r2SCAN+D3 predicts that MgV3O6 (P-1) has a ΔHf of -2.74 eV/atom.

r2SCAN+U gives In2Cr3O12 (R32) a ΔHf of -1.67 eV/atom.